Computed values

DFT (r2SCAN) predicts that Ca9Sn3N2 (P-3m1) (at 600 K) (remark: metallic, and in good metals electrons carry most of the heat; the lattice part leaves out scattering by electrons, so may be too high) has a phononic part of the thermal conductivity of 1.6 W m-1 K-1, a lattice thermal conductivity without isotope scattering of 1.6 W m-1 K-1, a κL at 100 nm grain size of 1.3 W m-1 K-1, a thermal diffusivity α (lattice only) of 1.0 mm²/s, an isochoric heat capacity per unit volume of 1.58 MJ/(m³ K) and a heat-capacity-weighted phonon–phonon linewidth in per cent of frequency of 5.4.